First-principles data

Within DFT (PBEsol), the Fe_{Co}× defect (14-fold site) in FeCoAl (P3m1, no. 156) (36-site supercell, all Δμ = 0 relative to the elemental phases) is found to have a defect formation enthalpy ΔH_f of 0.41 eV.

Within vdW-DF2, the Mn_{Ru} defect in NaCa₃RuO₆ (R3̄c, no. 167) (sublattice concentration 1/4) (remark: not the ground state) is found to have a computed widest gap in the density of states around E_F of 0.478 eV and a computed ε(lowest unoccupied) − ε(highest occupied) of 0.000 eV.

Zn5S3Se2 (C2) was studied in optB88-vdW (remark: doubtful: it includes the strain energy of another functional's geometry), where its heat of formation equals -0.84 eV/atom.

The Va_{Nb}× defect (site 2 of 3) in Nb₃WVC₅ (R3m, no. 160) (40-site supercell, all Δμ = 0 relative to the elemental phases) was studied in HSE06 hybrid DFT (remark: doubtful: it includes the strain energy of another functional's geometry), where its defect formation enthalpy ΔH_f equals 4.52 eV.

Within PBEsol+DMFT, Sr2PtNiO6 (R-3) is found to have a largest screened d-shell local moment in the paramagnetic phase of 0.253 Bohr magnetons and a maximum short-time (τ = 0) d-shell moment of 1.287 Bohr magnetons.

The As_{C} defect in Y₂CSe (P6₃/mmc, no. 194) (sublattice concentration 1/8) was studied in DFT-LDA (remark: doubtful: it includes the strain energy of another functional's geometry), where its substitution energy equals -1.98 eV.

The Va_{Sb}× defect in Sr₂ZnNSb (P2₁/m, no. 11) (supercell of 30 atoms) was studied in r2SCAN+D3(BJ), where its total spin moment m_s of the cell equals 1 Bohr magnetons and its largest local spin magnetic moment μ_spin equals 0.017 Bohr magnetons.

TiCoAs (Pnma, no. 62) was studied in r2SCAN+rVV10, where its computed energy band gap equals 0.00 eV.

Within LAK, Ir15SbSi20 (Cm) is found to have a DOS near E_F (about ±0.4 eV) of 0.175 states/eV per atom.

Cs₂MgCrH₆ (P3̄m1, no. 164) was studied in r2SCAN meta-GGA, where its B_0 equals 20 GPa.

Within PBEsol+SOC, the Co_{Sn} defect in rutile tin dioxide (P4₂/mnm, no. 136) (sublattice concentration 1/8) is found to have a total spin moment m_s of the cell of 1.001 Bohr magnetons, a largest local spin magnetic moment μ_spin of 0.727 Bohr magnetons and a largest magnitude of the atomic orbital moment μ_L of 0.067 Bohr magnetons.

Within r2SCAN+D3(BJ), the Va_{Se}× defect (site 2 of 2) in Hf₂S₂SeTe (P1, no. 1) (supercell of 24 atoms) is found to have a DOS near E_F (about ±0.4 eV) of 0.327 states/eV per atom.

The Va_{Zn}× defect (next to 4 Cu, 2 Rh and 6 Zn) in RhCu₂Zn₅ (C2/m, no. 12) (supercell of 32 atoms) was studied in r2SCAN+D3(BJ)-ATM, where its DOS near E_F (about ±0.4 eV) equals 0.273 states/eV per atom.

Within r2SCAN meta-GGA, a neutral Mo vacancy in W3Mo (C2/m) (32-atom cell) is found to have an average outward movement of the atoms coordinating the defect site of -0.012 angstrom and a maximum host-atom displacement of 0.036 angstrom.

The Hg_{Al} defect (site 4 of 6) in Al₆P₃AsSb₂ (P3m1, no. 156) (sublattice concentration 1/18) was studied in TASK (remark: doubtful: the moment doesn't fit the electron count, so bands are partly filled on this k-mesh), where its total spin moment m_s of the cell equals 0.576 Bohr magnetons and its largest local spin magnetic moment μ_spin equals 0.071 Bohr magnetons.

Within HSE06 hybrid DFT, the Sb_{Nb} defect in Nb₂C (diniobium carbide) (P3̄m1, no. 164) (sublattice concentration 1/18) is found to have a DOS near E_F (about ±0.4 eV) of 0.265 states/eV per atom.

The Se_{C} defect in Al₄CO₄ (aluminum tetraoxycarbide) (Cmc2₁, no. 36) (sublattice concentration 1/6) was studied in PBEsol+D3(BJ), where its computed widest gap in the density of states around E_F equals 2.443 eV and its computed ε(lowest unoccupied) − ε(highest occupied) equals 1.153 eV.

The (100) surface of TiPd3 (I4/mmm) (7.7 Å film) was studied in DFT-LDA (remark: doubtful: it includes the strain energy of another functional's geometry), where its specific surface energy equals 2.44 J/m2.

A neutral Cu-on-Zn antisite (next to 7 Cu and 1 Ni) in NiCu2Zn3 (P-3m1) (36-atom cell, from the pure elements) was studied in DFT-LDA (remark: doubtful: it includes the strain energy of another functional's geometry), where its defect formation enthalpy ΔH_f equals 0.40 eV.

Ba₃Al₄ (Immm, no. 71) was studied in HISS, where its DOS near E_F (about ±0.2 eV) equals 0.743 states/eV per atom.

Y substituting for Pt (next to 6 Te) in mitrofanovite Pt3Te4 (R-3m) (1 in 21) was studied in r2SCAN+SOC, where its DOS near E_F (about ±0.4 eV) equals 0.369 states/eV per atom.

The Pd_{Se}× defect in K₂Pd₃Se₄ (Fddd, no. 70) (36-site supercell, all Δμ = 0 relative to the elemental phases) was studied in MACE-MPA-0 (machine-learned potential), where its defect formation enthalpy ΔH_f equals 2.04 eV.

Within r2SCAN+rVV10, Mg₂Ge₂S₃Te₃ (Cm, no. 8) is found to have a DOS near E_F (about ±0.4 eV) of 0.260 states/eV per atom.

LuIn₈As₉ (Cm, no. 8) (two dopants in close proximity) was studied in r2SCAN0+SOC, where its computed widest gap in the density of states around E_F equals 1.458 eV and its computed ε(lowest unoccupied) − ε(highest occupied) equals 1.458 eV.

The K_{Cs} defect in Cs₂TaBr₂I₄ (C2/m, no. 12) (sublattice concentration 1/8) was studied in WC (remark: doubtful: it includes the strain energy of another functional's geometry), where its substitution energy equals 0.56 eV.

Within r2SCAN meta-GGA, Sr₂TiRuO₆ (Fm3̄m, no. 225) is found to have a B_0 of 193 GPa.

Within r2SCAN meta-GGA, the Pd_{Sb}× defect (4-fold site) in UPdSb₂ (P4/nmm, no. 129) (32-site supercell, all Δμ = 0 relative to the elemental phases) (remark: doubtful: it includes the strain energy of another functional's geometry) is found to have a defect formation enthalpy ΔH_f of -0.67 eV.

The Pb_{Ti} defect (site 3 of 3) in Hf₂Zr₂Ti₃N₇ (R3m, no. 160) (16.7% Pb-doped) was studied in DFT-LDA, where its DOS near E_F (about ±0.4 eV) equals 0.317 states/eV per atom.

Within DFT (PBEsol), AuCuIn (1 0 0) (I4mm, no. 107) (slab thickness = 8.5 Å) is found to have a specific surface energy of 1.07 J/m2.

Within vdW-DF2, the Ag_{Au} defect in Pd₂Au₃In₃ (P31m, no. 157) (sublattice concentration 1/9) is found to have a DOS near E_F (about ±0.4 eV) of 0.363 states/eV per atom.

Within r2SCAN+SOC, the Va_{Zn}× defect in SrCa₂ZnN (P4/mmm, no. 123) (supercell of 30 atoms) is found to have a DOS near E_F (about ±0.4 eV) of 0.653 states/eV per atom.

HfZr₂C₃ (101̄0) (P3̄m1, no. 164) (slab thickness = 5.7 Å) was studied in TM (remark: doubtful: it includes the strain energy of another functional's geometry), where its specific surface energy equals 4.01 J/m2.